DFT results

When Ca₂VO₃ (P3̄m1) is calculated with r2SCAN+U, the rms displacement at 298 K (Ca, c) is 0.068 Å, the rms displacement at 298 K (Ca, perpendicular to c) is 0.064 Å, the rms displacement at 298 K (V, c) is 0.062 Å, the rms displacement at 298 K (V, perpendicular to c) is 0.062 Å, the rms displacement at 298 K (O, c) is 0.071 Å and the rms displacement at 298 K (O, perpendicular to c) is 0.070 Å.

We ran r2SCAN meta-GGA on Fe3Pd5 (Cmmm) and found that its rms displacement at 298 K (Fe, a) is 0.074 Å, its rms displacement at 298 K (Fe, b) is 0.092 Å, its rms displacement at 298 K (Fe, c) is 0.094 Å, its rms displacement at 298 K (Pd, a) is 0.083 Å, its rms displacement at 298 K (Pd, b) is 0.071 Å and its rms displacement at 298 K (Pd, c) is 0.074 Å.

We ran r2SCAN meta-GGA on monoclinic strontium zinc tungstate and found that its rms displacement at 298 K (Sr, a) is 0.089 Å, its rms displacement at 298 K (Sr, b) is 0.094 Å, its rms displacement at 298 K (Sr, c) is 0.092 Å, its rms displacement at 298 K (Zn, a) is 0.077 Å, its rms displacement at 298 K (Zn, b) is 0.076 Å and its rms displacement at 298 K (Zn, c) is 0.081 Å.

When NaHg₂O₂I (P6₂22) is calculated with r2SCAN meta-GGA, the rms displacement at 298 K (I, c) is 0.158 Å and the rms displacement at 298 K (I, perpendicular to c) is 0.138 Å.

We ran r2SCAN+U on ZnNiF₆ (R3̄) and found that its rms displacement at 298 K (Zn, c) is 0.083 Å, its rms displacement at 298 K (Zn, perpendicular to c) is 0.088 Å, its rms displacement at 298 K (Ni, c) is 0.069 Å, its rms displacement at 298 K (Ni, perpendicular to c) is 0.076 Å, its rms displacement at 298 K (F, c) is 0.106 Å and its rms displacement at 298 K (F, perpendicular to c) is 0.104 Å.

We ran r2SCAN+rVV10 on RbLiSe (P4/nmm) and found that its rms displacement at 298 K (Rb, c) is 0.142 Å, its rms displacement at 298 K (Rb, perpendicular to c) is 0.136 Å, its rms displacement at 298 K (Li, c) is 0.142 Å, its rms displacement at 298 K (Li, perpendicular to c) is 0.142 Å, its rms displacement at 298 K (Se, c) is 0.125 Å and its rms displacement at 298 K (Se, perpendicular to c) is 0.111 Å.

When NaSn2Cl5 (Pnnm) is calculated with r2SCAN+rVV10, the rms displacement at 298 K (Na, a) is 0.206 Å, the rms displacement at 298 K (Na, b) is 0.167 Å, the rms displacement at 298 K (Na, c) is 0.149 Å, the rms displacement at 298 K (Sn, a) is 0.143 Å, the rms displacement at 298 K (Sn, b) is 0.149 Å and the rms displacement at 298 K (Sn, c) is 0.157 Å.

We ran r2SCAN meta-GGA on Ga2Se2S (Cc) and found that its rms displacement at 298 K (S, a) is 0.101 Å, its rms displacement at 298 K (S, b) is 0.116 Å and its rms displacement at 298 K (S, c) is 0.096 Å.

When Rb₂W₃O₉(TeO₃) (P31c) is calculated with r2SCAN meta-GGA, the rms displacement at 298 K (Rb, c) is 0.162 Å, the rms displacement at 298 K (Rb, perpendicular to c) is 0.187 Å, the rms displacement at 298 K (W, c) is 0.097 Å, the rms displacement at 298 K (W, perpendicular to c) is 0.073 Å, the rms displacement at 298 K (Te, c) is 0.085 Å and the rms displacement at 298 K (Te, perpendicular to c) is 0.092 Å.

We ran r2SCAN meta-GGA on SrZn2 (Imma) and found that its rms displacement at 298 K (Sr, a) is 0.119 Å, its rms displacement at 298 K (Sr, b) is 0.118 Å, its rms displacement at 298 K (Sr, c) is 0.122 Å, its rms displacement at 298 K (Zn, a) is 0.120 Å, its rms displacement at 298 K (Zn, b) is 0.133 Å and its rms displacement at 298 K (Zn, c) is 0.125 Å.

When BaCu₂F₇ (C2/c) is calculated with r2SCAN meta-GGA, the rms displacement at 298 K (Ba, a) is 0.095 Å, the rms displacement at 298 K (Ba, b) is 0.097 Å, the rms displacement at 298 K (Ba, c) is 0.102 Å, the rms displacement at 298 K (Cu, a) is 0.078 Å, the rms displacement at 298 K (Cu, b) is 0.084 Å and the rms displacement at 298 K (Cu, c) is 0.088 Å.

When NiRhAsO₆ (P3̄1c) is calculated with r2SCAN+U, the rms displacement at 298 K (Ni, c) is 0.071 Å, the rms displacement at 298 K (Ni, perpendicular to c) is 0.065 Å, the rms displacement at 298 K (Rh, c) is 0.059 Å, the rms displacement at 298 K (Rh, perpendicular to c) is 0.050 Å, the rms displacement at 298 K (As, c) is 0.067 Å and the rms displacement at 298 K (As, perpendicular to c) is 0.054 Å.

When ZnNiGaO₄ (C2/c) is calculated with r2SCAN+U, the rms displacement at 298 K (Zn, a) is 0.070 Å, the rms displacement at 298 K (Zn, b) is 0.071 Å, the rms displacement at 298 K (Zn, c) is 0.071 Å, the rms displacement at 298 K (Ni, a) is 0.054 Å, the rms displacement at 298 K (Ni, b) is 0.054 Å and the rms displacement at 298 K (Ni, c) is 0.059 Å.

When SnSi2O6 (C2/c) is calculated with r2SCAN meta-GGA, the rms displacement at 298 K (Sn, a) is 0.059 Å, the rms displacement at 298 K (Sn, b) is 0.061 Å, the rms displacement at 298 K (Sn, c) is 0.062 Å, the rms displacement at 298 K (Si, a) is 0.063 Å, the rms displacement at 298 K (Si, b) is 0.070 Å and the rms displacement at 298 K (Si, c) is 0.061 Å.

When V₂Si₂O₇ (P1̄) is calculated with r2SCAN+U, the rms displacement at 298 K (O, a) is 0.084 Å, the rms displacement at 298 K (O, b) is 0.084 Å and the rms displacement at 298 K (O, c) is 0.088 Å.

We ran r2SCAN meta-GGA on CaZn₂F₆ (P3̄1m) and found that its rms displacement at 298 K (Ca, c) is 0.083 Å, its rms displacement at 298 K (Ca, perpendicular to c) is 0.096 Å, its rms displacement at 298 K (Zn, c) is 0.107 Å, its rms displacement at 298 K (Zn, perpendicular to c) is 0.087 Å, its rms displacement at 298 K (F, c) is 0.121 Å and its rms displacement at 298 K (F, perpendicular to c) is 0.112 Å.